an unsupported (210) nanosheet of 16 cation layers taken from cubic rock-salt MgO (Fm-3m) (2×1 supercell, 4 H2O adsorbed on each surface per 39 Å² cell) was studied in r2SCAN on r2SCAN+rVV10 geometries (remark: not checked against measurements), where its energy relative to the bulk rock salt (Fm-3m) phase and free H2O at 0 K equals -91.5 meV per cation.